Calculated properties

Calculations on a Ge self-interstitial (Ge_i) in orthorhombic Bi2GeO5 (#36) with DD-RSH-CAM (remark: further charges may be stable) yield a transition level above valence band (+4/+3) of 2.97 eV, a transition level below conduction band (+4/+3) of 1.92 eV, a transition level above valence band (+3/0) of 3.46 eV and a transition level below conduction band (+3/0) of 1.43 eV.
With HSE, we obtain for an O dopant on a F site (O_F) in monoclinic ZnAsF5 (#15) (8f site at (0.22, 0.42, 0.46)) a transition level above valence band (+1/-1) of 2.59 eV and a transition level below conduction band (+1/-1) of 3.95 eV.
With r2SCAN with HSE06 band edges, we obtain for a Co dopant on a Cu site (Co_Cu) in monoclinic CuInSeS (#9) (remark: further charges may be stable) a transition level above valence band (+1/0) of 0.93 eV and a transition level below conduction band (+1/0) of 0.07 eV.
With HSE, we obtain for Al on Hf's site in Ca2HfZrO6 (P21/c) a transition level above valence band (+2/+1) of 0.52 eV, a transition level below conduction band (+2/+1) of 5.34 eV, a transition level above valence band (+1/-1) of 1.12 eV and a transition level below conduction band (+1/-1) of 4.74 eV.
With r2SCAN+rVV10 with HSE06 band edges, we obtain for an As dopant on a Se site (As_Se) in orthorhombic CuP2Se (#61) a transition level above valence band (0/-1) of 0.71 eV and a transition level below conduction band (0/-1) of 0.75 eV.
Calculations on a C dopant on an O site (C_O) in monoclinic MgTeO4 (#13) (4g site at (0.28, 0.4, 0.07)) with HSE yield a transition level above valence band (+2/+1) of 0.08 eV, a transition level below conduction band (+2/+1) of 3.53 eV, a transition level above valence band (+1/0) of 2.17 eV, a transition level below conduction band (+1/0) of 1.45 eV, a transition level above valence band (0/-2) of 3.28 eV and a transition level below conduction band (0/-2) of 0.33 eV.
With r2SCAN with HSE06 band edges, we obtain for an O dopant on a F site (O_F) in orthorhombic SrMgF4 (#36) (4a (0, 0.08, 0.57)) (remark: further charges may be stable) a transition level above valence band (+2/+1) of 1.09 eV, a transition level below conduction band (+2/+1) of 8.04 eV, a transition level above valence band (+1/0) of 2.00 eV, a transition level below conduction band (+1/0) of 7.12 eV, a transition level above valence band (0/-1) of 4.40 eV and a transition level below conduction band (0/-1) of 4.72 eV.
With r2SCAN with HSE06 band edges, we obtain for a Ge self-interstitial (Ge_i) in triclinic MgGe2O5 (#2) a transition level above valence band (+2/0) of 3.51 eV and a transition level below conduction band (+2/0) of 1.15 eV.